We ran ωB97M-V//ωB97X-D3(BJ) on gaseous pyridazine and found that its N 2p contribution to the orbital from which the electron is removed in vertical ionisation is 68 %, its N 2s contribution to the orbital from which the electron is removed in vertical ionisation is 16 %, its C 2p contribution to the orbital from which the electron is removed in vertical ionisation is 10 % and its r_rms of the orbital vacated on vertical ionisation is 1.4 Å. When gaseous Hf(NH2)3(NMe2) (name: triamido(dimethylamido)hafnium) is calculated with ωB97M-V//ωB97X-D3(BJ), the N 2p contribution to the orbital from which the electron is removed in vertical ionisation is 70 %, the H 1s contribution to the orbital from which the electron is removed in vertical ionisation is 18 %, the Hf 5d contribution to the orbital from which the electron is removed in vertical ionisation is 7 % and the r_rms of the orbital vacated on vertical ionisation is 1.6 Å. We ran ωB97M-V//ωB97X-D3(BJ) on gaseous BCl2(NSi2H6) (name: dichloro(disilylamino)borane) and found that its N 2p contribution to the orbital from which the electron is removed in vertical ionisation is 55 %, its H 1s contribution to the orbital from which the electron is removed in vertical ionisation is 25 %, its Cl 3p contribution to the orbital from which the electron is removed in vertical ionisation is 13 % and its r_rms of the orbital vacated on vertical ionisation is 2.0 Å. We ran ωB97M-V//ωB97X-D3(BJ) on gaseous HfCl3(Me-amd) (name: trichloro(N,N'-dimethylacetamidinato)hafnium) and found that its N 2p contribution to the orbital from which the electron is removed in vertical ionisation is 82 %, its H 1s contribution to the orbital from which the electron is removed in vertical ionisation is 10 % and its r_rms of the orbital vacated on vertical ionisation is 1.9 Å.